Calculated properties

compound	space group	system	theory	result
trigonal Ge3SSeTe(11-20) slab	P3m1	t_film = 7.9 Å	PBEsol	E_vac − E_CBM 4.1 eV
1T-niobium diselenide	P-3m1	freestanding sheet, 2L	PBE	average DOS within approximately ±0.2 eV of the Fermi level 0.568 states/eV per atom